With PBE+D3(BJ), we obtain for a sheet of 1T-HfS2 [P-3m1] (3 layers) a harmonic mean of the directional hole effective masses of 0.278 m0.
Calculations on ordered Na0.25Li0.75I [No. 221] with LDA (VWN) (remark: doubtful) yield a harmonic mean of the directional hole effective masses of 0.690 m0.
Calculations on Al6P2As3Sb [No. 8] with PBE yield a harmonic mean of the directional hole effective masses of 0.292 m0.
With LDA, we obtain for CsNa3O2 [C2/m] (remark: doubtful) a harmonic mean of the directional hole effective masses of 4.308 m0.
Calculations on a 2D sheet of P-gold(I) bromide (layer count 2) with rev-vdW-DF2 (remark: doubtful) yield a harmonic mean of the directional hole effective masses of 0.408 m0.
With PBE+D3(BJ), we obtain for ordered BiSbS1.5Te1.5 [No. 8] a harmonic mean of the directional hole effective masses of 0.199 m0.
Calculations on a 2D sheet of CdI2-type magnesium iodide [No. 164] (1 monolayer) with PBE+D3(BJ) yield a harmonic mean of the directional hole effective masses of 0.579 m0.
With r2SCAN, we obtain for ordered InSe0.5S0.5 [No. 164] a harmonic mean of the directional hole effective masses of 0.258 m0.
With PBE, we obtain for Pb3S2Se [No. 164] (remark: doubtful) a harmonic mean of the directional hole effective masses of 0.151 m0.
Calculations on a 2D sheet of CdI2-type germanium diiodide (1 monolayer) with LDA (remark: doubtful) yield a harmonic mean of the directional hole effective masses of 0.808 m0.
With LDA, we obtain for tialite (aluminum titanate) a harmonic mean of the directional hole effective masses of 1.013 m0.
Calculations on Mg2CdZn3O6 [No. 146] with PBEsol (remark: doubtful) yield a harmonic mean of the directional hole effective masses of 0.623 m0.
Calculations on ordered Ga0.5Al0.5As0.5Sb0.5 [No. 160] with LDA yield a harmonic mean of the directional hole effective masses of 0.121 m0, a polycrystalline shear modulus in the Voigt-Reuss-Hill approximation of 38.16 GPa, a Young's modulus E in the Hill approximation of 95.53 GPa, a single-crystal elastic constant C11 of 122.4 GPa, a single-crystal elastic constant C12 of 38.88 GPa and a single-crystal elastic constant C13 of 31.33 GPa.
Calculations on Ti2HfSnS8 [No. 21] with PBE (remark: doubtful) yield a harmonic mean of the directional hole effective masses of 0.971 m0.
Calculations on ScAl2In3N6 [No. 10] with PBEsol yield a harmonic mean of the directional hole effective masses of 0.498 m0.
With r2SCAN, we obtain for HfPtS2Se2 [No. 6] a harmonic mean of the directional hole effective masses of 0.812 m0.